First-principles data

## Ge2Si [P1, triclinic], P dopant on a Ge site (site 2 of 8), 1 in 16
r²SCAN results
remark: doubtful
ΔE_sub: 0.4 eV

## hexagonal tungsten disilicide, vanadium dopant on a Si site, 1 in 18
r²SCAN results
ΔE_sub: 0.8 eV

## intermetallic Ag5In2Sn2 [P-1, triclinic], (0 1 0) facet, 10.1 Å film
PBEsol results
mean distance to the closest neighbouring atom: 2.848 Å
film thickness t from the outermost nuclear positions: 8.149 Å
closest atom–atom distance: 2.785 Å

## barium ruthenium iron oxide (Ba3RuFe2O9) [P-3m1, trigonal], neutral O vacancy (next to 1 Fe and 1 Ru), 30-atom cell, from the pure elements
r²SCAN+rVV10 results
E_form: 3.0 eV

## scandium aluminum oxide (Sc6Al2O) [Fm-3m, cubic], N dopant on an O site, 1 in 4
r²SCAN results
density of states within about 0.4 eV of the Fermi energy: 0.927 states/eV per atom

## double perovskite Ba2NaO6I, (1 1 0) facet, 5.9 Å film
HSE06 results
ionization energy: 6.4 eV

## RbBeI3 [C2/m], Br substituting for I (3-fold site), 1 in 18
HSE06 results
unit-cell edge length a: 12.89 Å
unit-cell parameter b: 10.20 Å
lattice constant c: 6.289 Å
average distance from the dopant site to its 2 nearest neighbors: 2.220 Å
per-atom volume change ΔV/V0: -0.747 %

## intermetallic Sr5Ca2 [C2/m, monoclinic], (1 1 0) facet, 10.6 Å film
MGGAC results
density of states within about 0.2 eV of the Fermi energy: 1.056 states/eV per atom

## intermetallic TaMo [Pmmm, orthorhombic], (0 0 1) facet, 11.4 Å film
BEEF-vdW results
electron work function: 4.9 eV

## nickel tin antimonide (Ni3Sn2Sb) [Cmcm, orthorhombic], (1 0 0) facet, 5.9 Å film
PBEsol results
electron work function: 4.5 eV

## Ga3B2NP4 [R3m, rhombohedral], (11-20) facet, 3.4 Å film
PBEsol results
ionization energy: 5.7 eV

## intermetallic MgCu2In [P63/mmc, hexagonal], neutral Mg on the Cu site, 32-atom cell
r²SCAN results
mean outward displacement of first-shell atoms from the defect site: 0.089 Å
maximum host-atom displacement Δr_max: 0.231 Å

## silver iron iodide (AgFeI4) [I-4, tetragonal], neutral Fe vacancy, 30-atom cell
PBEsol+SOC results
remark: not the ground state; doubtful: the moment doesn't fit the electron count, so bands are partly filled on this k-mesh
total spin moment per cell: 18.73 μ_B
largest atomic spin magnetic moment: 3.424 μ_B
largest orbital moment magnitude on any atom: 0.127 μ_B

## Cd2Hg4Se5S [P1]
MACE-MPA-0+D3(BJ) (machine-learned potential) results
heat of formation: -0.3 eV atom⁻¹

## Sr2Cu [I4/mcm], (101) surface, 12.9 Å film
mBEEF results
computed band gap: 0.0 eV

## Ti4MnCo5 [P4/mmm]
PBEsol results
remark: without LO-TO splitting
highest-frequency Γ mode without LO–TO splitting: 329 cm^-1